First-principles data

Q: What does PET-OMAD-S (machine-learned potential) give for monoclinic Y6ScGaN8 (#12)?
A: The Hill-averaged shear modulus G_H is 99.45 GPa and the E_Hill is 249.0 GPa.

Task: estimate the PET-OMat-S (machine-learned potential) result for trigonal Ga5AlP5Sb (#156) (keeping the Ga5AlAs5Sb lattice).
Answer: Hill-averaged shear modulus G_H 36.41 GPa, E_Hill 83.80 GPa, elastic stiffness constant C11 88.71 GPa, elastic stiffness constant C12 18.26 GPa, elastic stiffness constant C13 10.80 GPa and elastic stiffness constant C33 103.0 GPa

Task: estimate the PET-MAD-S 1.6 (machine-learned potential) result for monoclinic NbTi3Si2Ge2 (#6).
Answer: Hill-averaged shear modulus G_H 72.26 GPa, E_Hill 180.8 GPa, Poisson's ratio (Voigt–Reuss–Hill average) 0.251, polycrystalline longitudinal sound velocity 6.127 km/s, transverse acoustic velocity v_T in polycrystalline form 3.534 km/s and elastic Debye temperature θ_D 466.4 K

Q: What does PET-OMat-S+D3(BJ) (machine-learned potential) give for monoclinic In8Se5S3 (#6)?
A: The Hill-averaged shear modulus G_H is 14.84 GPa, the E_Hill is 37.81 GPa and the Poisson's ratio (Voigt–Reuss–Hill average) is 0.274.

Q: What does PET-OMat-S (machine-learned potential) give for cubic CsMnF3 (Pm-3m) (on the lattice of CsCdF3)?
A: The Hill-averaged shear modulus G_H is 20.34 GPa, the E_Hill is 50.67 GPa, the elastic stiffness constant C11 is 51.01 GPa, the elastic stiffness constant C12 is 24.31 GPa, the elastic stiffness constant C44 is 26.97 GPa and the Poisson's ratio (Voigt–Reuss–Hill average) is 0.246.

Task: estimate the DFT-r2SCAN result for CdHg2SeTe2 (P3m1).
Answer: Hill-averaged shear modulus G_H 13.35 GPa, E_Hill 36.26 GPa, elastic stiffness constant C11 64.87 GPa, elastic stiffness constant C12 33.51 GPa, elastic stiffness constant C13 29.27 GPa and elastic stiffness constant C33 68.93 GPa

Task: estimate the PET-MAD-S 1.6 (machine-learned potential) result for cubic potassium monoxide (K2O) (#225).
Answer: Hill-averaged shear modulus G_H 15.70 GPa, E_Hill 39.96 GPa, elastic stiffness constant C11 68.62 GPa, elastic stiffness constant C12 9.57 GPa and elastic stiffness constant C44 10.00 GPa

Q: What does MACE-MPA-0 (machine-learned potential) give for GaAlNSb (R3m) (remark: doubtful: it relaxed to a cell whose proportions differ from the given one's by over 8%)?
A: The Hill-averaged shear modulus G_H is 16.93 GPa, the E_Hill is 46.58 GPa, the elastic stiffness constant C11 is 75.94 GPa, the elastic stiffness constant C12 is 37.51 GPa, the elastic stiffness constant C13 is 60.38 GPa and the elastic stiffness constant C33 is 148.7 GPa.